DFT results

transition-state theory on rev-vdW-DF2//r2SCAN+rVV10 run on pristine W(110), reaction MoO2Cl2 → MoO2Cl2* (between the inhibitors) at a full inhibitor layer of butylphosphonic acid (bound by BuPO3H2 → PC4H10O3* + ½ H2; 5.4 per nm²), less one molecule per cell,, 1.48 nm² cell, gas at 10 Pa (remark: not checked against measurements; from a constrained structure, not a true saddle; the adsorbed precursor is ionized, so this holds only at about one per cell; the inhibitors move aside, over an unknown barrier; the reference layer relaxed to a lower form; the top may be a constrained point on the way into the layer; with estimated vibrations) finished: common logarithm of the net per-site reaction rate in s⁻¹ at 250 °C, competition from other reactions ignored = 1.9, common logarithm of the net per-site reaction rate in s⁻¹ at 400 °C, competition from other reactions ignored = 1.4, common logarithm of the net per-site reaction rate in s⁻¹ at 550 °C, competition from other reactions ignored = 1.0
r2SCAN on HSE06 geometries run on wurtzite GaN [P6_3mc, hexagonal], vacancy–vacancy complex (v(Ga)–v(N)), charge -1, spin 1/2, about C1 symmetry, nucleus: Ga with 4 N at 1.85 to 1.98 Å, 3.87 Å from the atom with the most spin (remark: the isotropic part lacks core polarization; in a test radical the isotropic part was over 25% off the all-electron value) finished: isotropic hyperfine parameter a(⁶⁹Ga) = -13.7 MHz, ⁶⁹Ga anisotropic hyperfine parameter b (A∥ = a + 2b) = 0.28 MHz
ωB97M-V//ωB97X-D3(BJ) run on the gas-phase dissociation CCl3I⁻ → CCl3 + I⁻ (remark: not checked against measurements) finished: E_diss at 0 K = 0.36 eV
r2SCAN run on orthorhombic NiSi [Pnma, orthorhombic], He in an interstitial position, under 1 bar of He, if no compound forms (remark: not checked against measurements) finished: log10 of the helium solubility (atoms per host atom) at 100 °C = -61.3, log10 of the helium solubility (atoms per host atom) at 400 °C = -37.1, log10 of the helium solubility (atoms per host atom) at 800 °C = -25.8
ωB97M-V/SMD//B3LYP-D4 with 12 explicit outer waters run on [Fe(NH3)3(OH)(H2O)2]⁺ in aqueous solution, octahedral, quintet finished: total IAO charge on the outer water molecules = -0.03 e
scalar-relativistic PBE0 run on pair of neutral Be and Cl atoms in vacuum, lowest electronic state found, head-on collision, by centre-of-mass energy (remark: not checked against measurements) finished: r_min at 1 eV = 1.308 angstrom, r_min at 3 eV = 1.253 angstrom, r_min at 10 eV = 1.127 angstrom, r_min at 30 eV = 0.940 angstrom, r_min at 100 eV = 0.658 angstrom, r_min at 300 eV = 0.4411 angstrom
HSE06 on r2SCAN+rVV10 geometries run on non-polar orthorhombic (Pbcn) HfO2 with La on 3.12% of the cation sites, Gd on 3.12% of the cation sites and compensating vacancies on 1.56% of the O sites, stress-free, one quasi-random Hf30LaGdO63 cell (remark: not checked against measurements; 4f levels left out) finished: ΔE_HOMO relative to the polar Pca2_1 phase, aligned at the anions = -0.27 eV, conduction band edge relative to that of the polar Pca21 phase, with levels aligned at the anions = -0.25 eV
ωB97M-V//ωB97X-D3(BJ) run on OH⁺ + NbO2 + 2e⁻ fragmentation channel of gas-phase NbO2(OH) under electron impact (remark: not checked against measurements) finished: E_th (thermochemical, 0 K) = 17.99 eV
r2SCAN run on monoclinic HfO2, Au on the Hf site, net spin 0 μB at charge +1 and 1 μB at charge 0, in a metastable form at charge 0 (remark: one charge is never the lowest (negative U); such values missed their lab check) finished: structural relaxation energy of the q = +1 state from the atomic positions of the q = 0 state = 1.04 eV, Huang–Rhys factor on the q = +1 potential energy surface, starting from the q = 0 structure = 21, ħΩ (charge +1, +1/0 configuration coordinate) = 42 meV, structural relaxation energy of the q = 0 state from the atomic positions of the q = +1 state = 1.15 eV, Huang–Rhys factor on the q = 0 potential energy surface, starting from the q = +1 structure = 27, ħΩ (charge 0, +1/0 configuration coordinate) = 37 meV
RPA+rSE@PBEsol//r2SCAN+rVV10 run on AlMe3 adsorbed on Si(100)-(2×1), with one NH2 and one H on each dimer, and every NH2 on the same side of the row, coverage 0.85 per nm², intact (remark: not checked against measurements; counts from the monomer, though the vapour can be largely dimers) finished: adsorption energy E_ads (negative = exothermic) = -1.36 eV
PBEsol ΔSCF on r2SCAN+rVV10 geometries run on hydroxylated α-cristobalite SiO2(101) (single silanols, 4.9 OH/nm²), N atom (in C8H26N4Zr; bonded to H, 2 C and Zr) of reacted Zr(NMe2)4 (turned into C8H26N4Zr (with H2 from the slab, on O)), coverage 0.61 per nm² (remark: not checked against measurements; other products may be lower) finished: change in N 1s binding energy from that of N bonded to 2 C and Zr in tetrakis(dimethylamino)zirconium vapour = 2.69 eV
r2SCAN run on TiB2 [P6/mmm], slip by 1/3[2-1-10] on (01-11), between atomic planes 1.35 Å apart (remark: not checked against measurements) finished: γ_us (normal relaxation only) = 4757 mJ/m², normalized displacement at the GSFE curve maximum, with atoms relaxed only normal to the fault plane = 0.5, ideal shear strength (atoms relaxed only normal to the slip plane) = 52.70 GPa
rev-vdW-DF2//r2SCAN+rVV10 run on otherwise clean (110)-oriented GaAs surface, reaction H* + H* → H2(g) (recombinative desorption) at two bonded surface atoms (Ga-H and As-H), 1.35 nm² cell (remark: r2SCAN+rVV10 missed its lab check on barriers; a higher saddle may lie on the way) finished: barrier height = 1.28 eV, reverse barrier from the adsorbed products = 1.33 eV
ωB97M-V//ωB97X-D3(BJ) run on gaseous Ni(CO)2(CNMe), name: dicarbonyl(methyl isocyanide)nickel (remark: not checked against measurements) finished: vertical electron affinity EA_v = 0.03 eV, adiabatic electron affinity (EA_a) = 0.40 eV, vertical detachment energy (VDE) of the anion = 1.00 eV
r2SCAN+rVV10 run on Ge-substituted wurtzite AlN (cation-site fraction 18.8%) with compensating cation vacancies (cation-site fraction 6.25%), stress-free, one quasi-random Al36Ge9N48 cell, single domain (remark: this method missed its lab check) finished: d33 piezoelectric coefficient = 5.6 pm/V, d31 piezoelectric coefficient = -2.4 pm/V, d15 piezoelectric coefficient = -2.9 pm/V, effective d33,f of a film clamped by its substrate, along c = 4.31 pm/V
HSE06 run on bixbyite In2O3 [Ia-3, cubic], Zn–vacancy complex (Zn(In)–v(In)), charge -1, spin 1/2, on the In site with 6 O at a mean 2.18 Å and the In site with 6 O at a mean 2.19 Å, about C1 symmetry, nucleus: O with 1 Zn at 2.13 Å and 3 In at 2.17 to 2.20 Å, 2.88 Å from the atom with the most spin finished: smallest-magnitude principal value of the ¹⁷O hyperfine tensor = -1.40 MHz, ¹⁷O principal hyperfine coupling constant (middle by magnitude) = -1.57 MHz, largest-magnitude principal value of the ¹⁷O hyperfine tensor = -9.09 MHz, core correction A_1c to the ¹⁷O Fermi-contact hyperfine coupling = 1.90 MHz
transition-state theory on rev-vdW-DF2//r2SCAN+rVV10 run on clean (001) surface of C54-TiSi2, reaction [C2H6N]* + Ru(tmm)(CO)3 → [C2H6N]Ru(tmm)(CO)2* + CO (Ru(tmm)(CO)3 = tricarbonyl(trimethylenemethane)ruthenium) at a full inhibitor layer of bis(dimethylamino)dimethylsilane (bound by SiMe2(NMe2)2 → SiC4H12N* + C2H6N*; 1.3 per nm²), 1.57 nm² cell, gas at 10 Pa (remark: not checked against measurements; a higher saddle may lie on the way; from a constrained structure, not a true saddle; the constraint may raise the top; the slab has a lower form; the true top may be higher; with estimated vibrations) finished: common logarithm of the net per-site reaction rate in s⁻¹ at 150 °C, competition from other reactions ignored = -33.0, common logarithm of the net per-site reaction rate in s⁻¹ at 250 °C, competition from other reactions ignored = -27.1, common logarithm of the net per-site reaction rate in s⁻¹ at 350 °C, competition from other reactions ignored = -23.1
r2SCAN run on MgO [Fm-3m], C migration by the interstitial mechanism, path: the lowest for long-range travel, charge 0 (remark: the supercell may bias an open shell's anisotropy; not checked against measurements) finished: lowest principal component of the activation elastic dipole tensor, transition state minus the orientation average of the ground state (positive if the crystal expands) = -9.2 eV, second-largest eigenvalue of the migration dipole tensor P_sad − ⟨P_gs⟩, ground state averaged over its orientations, positive sign for dilation = 1.4 eV, highest principal value of the activation elastic dipole tensor (saddle point minus orientation-averaged ground state, positive for expansion) = 10.4 eV
PBE0-D3(BJ)//ωB97X-D3(BJ) run on gaseous Co(CO)(NO)(SMe2), name: carbonyl(dimethyl sulfide)(nitrosyl)cobalt (remark: not checked against measurements; not a one-electron transition, so may not be a spectrum's first strong band) finished: vertical detachment energy (VDE) of the anion = 0.89 eV
HSE06 run on beta-Si3N4, Sb on the N site, charge -3, spin 1/2, on the N site with 3 Si at a mean 1.74 Å, about C1 symmetry, nucleus: N with 3 Si at 1.71 to 1.82 Å, 4.61 Å from the atom with the most spin (remark: this charge is never the stable one) finished: principal component of A(¹⁴N) with the smallest absolute value = 10.0 MHz, nitrogen-14 hyperfine interaction tensor eigenvalue with the middle absolute value = 10.1 MHz, principal ¹⁴N hyperfine coupling constant of largest magnitude = 13.6 MHz, core-polarization correction to the ¹⁴N Fermi-contact hyperfine coupling = -0.86 MHz
ωB97X-D3(BJ) run on gaseous Fe(PF3)2, name: bis(trifluorophosphine)iron finished: energy of zero-point vibrations = 0.569 eV
harmonic transition-state theory on optB88-vdW//rev-vdW-DF2 run on decomposition of surface-bound CH2CH to CH2C* and H* on Ru/Si-terminated CsCl-type RuSi (110) (remark: the same calculation in rev-vdW-DF2 missed its lab check on barriers) finished: base-10 logarithm of the forward reaction rate constant in s⁻¹ at 200 °C = 11.0, base-10 logarithm of the forward reaction rate constant in s⁻¹ at 300 °C = 11.4, base-10 logarithm of the forward reaction rate constant in s⁻¹ at 400 °C = 11.7, log10(k_rev/s⁻¹) at 300 °C, per site at unit coverages = 10.5
rev-vdW-DF2//r2SCAN+rVV10 run on amorphous Si2N2O functionalized with NH2 at 1.7/nm², OH at 3.4/nm² and NH at 3.4/nm², reaction N-H* + BCl3 → N-BCl2* + HCl, 1.18 nm² cell (remark: r2SCAN+rVV10 missed its lab check on barriers; its edge-sharing tetrahedra may be unusually reactive; one patch of a glass that a learned potential made; the slab has a lower form) finished: TS energy relative to separated reactants = -0.74 eV
RPBE ΔSCF on r2SCAN+rVV10 geometries run on bare Co(0001) surface, O atom (bonded to C, and to Co of the surface) of intact adsorbed HCOOH, coverage 1.19 per nm² (remark: not checked against measurements) finished: ΔBE(O 1s) vs. O bonded to C in HCOOH(g) (adsorbate-free surface work function Φ added) = -1.92 eV